DFT (PBEsol) run on In1 Sr3 Zn1 [Cmcm] finished: volume = 34.5 Å³ per atom
HSE06 hybrid DFT run on Au1 Cu2 In4, (100) surface slab, about 11 Å thick (on the ordered crystal's own axes) finished: calculated band gap = 0.00 eV
DFT (PBEsol) run on Hf1 Mg3 Sc4 [P4/mmm], (110) surface plane, 6.8 Å film finished: density of states within about 0.2 eV of the Fermi level = 1.537 states/eV per atom
OFR2 run on ordered Ta0.75Nb0.25Ir2 [P1] finished: density of states within about 0.4 eV of the Fermi level = 0.628 states/eV per atom
r2SCAN meta-GGA run on Ge1 In1 N3 Zn1 [P21], Ga substituting for Ge (GaGe), 1 in 6 finished: substitution energy = 1.20 eV
HSE06 hybrid DFT run on Ga1 Pt1 Rh6 [C2/m], neutral Ga antisite on the Rh site (GaRh) (next to 2 Ga, 2 Pt and 8 Rh), 32-atom cell, from the pure elements (remark: doubtful: it includes the strain energy of another functional's geometry) finished: formation energy = -1.43 eV
r2SCAN meta-GGA run on Heusler Co2MnGa [Fm-3m], Pb substituting for Mn (PbMn), 1 in 8 finished: lattice constant a = 5.752 Å, mean distance from the doped site to its 8 nearest neighbours = 2.539 Å, change in volume per atom = 3.964 %
HSE06 hybrid DFT run on Mg1 S3 Y2 [P-3m1] (remark: doubtful) finished: density of states within about 0.4 eV of the Fermi level = 0.211 states/eV per atom
r2SCAN+rVV10 run on HfV8Mo3 [P3m1] finished: density of states within about 0.4 eV of the Fermi level = 0.728 states/eV per atom
BEEF-vdW run on Br4 Cs2 I2 Th1 [I4/mmm] (remark: doubtful: the cell and its end members may not have kept one structure) finished: energy of mixing from Cs2ThI6 and Cs2ThBr6 in the Fm-3m structure = 2.506 meV/atom
DFT-LDA run on DyNbO4 [C2/c] finished: net magnetic moment = 0.83 μB per atom
r2SCAN+SOC run on Ta2NbCN2 [P3m1], (11-20) surface, 5.9 Å film finished: density of states within about 0.2 eV of the Fermi level = 0.525 states/eV per atom
r2SCAN+rVV10 run on Co1 Ge4 Pt2 [C2/m], (110) surface plane, 9.5 Å film finished: work function = 4.73 eV
WC run on Mg1 O7 Si2 Zr1 [C2], neutral Cu interstitial defect (Cu_i), 33-atom cell, from the pure elements (remark: doubtful: it includes the strain energy of another functional's geometry) finished: formation energy = 4.42 eV
DFT-LDA run on In3 Sr4 Zn1 [P4/mmm] finished: density of states within about 0.2 eV of the Fermi level = 0.659 states/eV per atom
HSE06 hybrid DFT run on layered perovskite NaLaTiO4, (100) surface plane, 3.7 Å film finished: calculated smallest direct gap = 5.244 eV
DFT (PBEsol) run on As4 Ca2 Co1 Ni3 [P-4m2], neutral Co antisite on the As site (CoAs) (site 1 of 3), 30-atom cell finished: density of states within about 0.4 eV of the Fermi level = 0.660 states/eV per atom, spin polarisation near the Fermi level = -18.80 %, net spin moment of the cell = 5.859 μB, largest spin moment on one atom = 1.458 μB
DFT-LDA run on Be1 Mg1 Se2 [I-42d] finished: calculated band gap = 2.64 eV
vdW-DF2 run on Ga1 Mn6 V5 [C2/m], Ta substituting for vanadium (Ta_V) (site 2 of 3), 1 in 10 (remark: doubtful) finished: density of states within about 0.4 eV of the Fermi level = 0.716 states/eV per atom, spin polarisation near the Fermi level = -41.26 %, net spin moment of the cell = 3.647 μB, largest spin moment on one atom = 0.939 μB
DFT (PBEsol) run on SrPd2InSi [P4/nmm], (100) surface, 4.3 Å film finished: surface energy = 0.97 J/m²
DFT (PBEsol) run on Cl6 Lu1 Na3 [R3], neutral vacancy on the Na sublattice (VNa) (site 3 of 3), 30-atom cell finished: net spin moment of the cell = 0.997 μB, largest spin moment on one atom = 0.139 μB
r2SCAN meta-GGA run on Se1 Ta2 Te2, neutral vacancy on the Se sublattice (VSe) in a sheet, 30-atom cell, from the pure elements finished: formation energy = 3.21 eV
DFT (PBEsol) run on ordered Mg0.4Cd0.6S0.2Te0.8 [Cm], (010) surface plane, 4.5 Å film finished: ionization potential = 5.71 eV
HSEsol run on bixbyite Y2O3, W substituting for Y (WY) (site 2 of 2), 1 in 16 (remark: doubtful: differences from other cells or methods may come from unequal k-meshes, smearings or other settings) finished: largest spin moment on one atom = 1.674 μB